Simulation summary

Calculations on tetragonal Fe₂CoNi [P4/mmm, tetragonal] with DFT (PBEsol) yield a lowest q = 0 optical phonon frequency ν_opt (minus sign if imaginary) of 204.6 cm-1.

Calculations on trigonal ordered CdS₀.₅Te₀.₅ [P3m1, trigonal] (under biaxial strain of -0.75% in the (0001) plane) with DFT (PBEsol) yield a lowest q = 0 optical phonon frequency ν_opt (minus sign if imaginary) of 29.03 cm-1.

Calculations on cubic LiAuGa₂ [Fm3̄m, cubic] with SevenNet-0 (machine-learned potential) yield a lowest q = 0 optical phonon frequency ν_opt (minus sign if imaginary) of 78.99 cm-1.

Calculations on tetragonal PbSnZr₂O₆ [P4/mmm, tetragonal] with DFT (PBEsol) yield a lowest q = 0 optical phonon frequency ν_opt (minus sign if imaginary) of -167.9 cm-1.

With DFT (PBEsol), we obtain for Ge2ZrSnO6 [R3m] a lowest q = 0 optical phonon frequency ν_opt (minus sign if imaginary) of 82.79 cm-1, a one-third of the trace of the high-frequency dielectric tensor of 4.952, a static refractive index n(0) averaged over directions of 2.225 and a signed birefringence (nε − nω) of -0.061.

With PET-OMat-S (machine-learned potential), we obtain for rutile NbO2 [P42/mnm] a lowest q = 0 optical phonon frequency ν_opt (minus sign if imaginary) of 100.0 cm-1.

Calculations on Ru2FeBi [Fm-3m] with SevenNet-l3i5 (machine-learned potential) yield a lowest q = 0 optical phonon frequency ν_opt (minus sign if imaginary) of 74.45 cm-1.

Calculations on CdIn2SnO6 [P-6m2] with MACE-MPA-0 (machine-learned potential) yield a lowest q = 0 optical phonon frequency ν_opt (minus sign if imaginary) of -151.5 cm-1.

With DFT (PBE), we obtain for In2GaAlO6 [P-6m2] (+1.6% uniaxial strain along [0001], other dimensions held) a lowest q = 0 optical phonon frequency ν_opt (minus sign if imaginary) of 83.19 cm-1, a one-third of the trace of the high-frequency dielectric tensor of 4.358 and a static refractive index n(0) averaged over directions of 2.087.

With DFT (PBEsol), we obtain for a two-dimensional (2D) nanosheet of BiSbS₃ (strained +1.6% along both in-plane axes) a lowest q = 0 optical phonon frequency ν_opt (minus sign if imaginary) of 46.80 cm-1.

With DFT (LDA), we obtain for orthorhombic ordered InP₀.₂₅Sb₀.₇₅ [Pmm2, orthorhombic] a lowest q = 0 optical phonon frequency ν_opt (minus sign if imaginary) of 36.97 cm-1.

With DFT (PBEsol), we obtain for Rb2PdBr4 [P4/mmm] a lowest q = 0 optical phonon frequency ν_opt (minus sign if imaginary) of 55.16 cm-1, a one-third of the trace of the high-frequency dielectric tensor of 3.067 and a static refractive index n(0) averaged over directions of 1.751.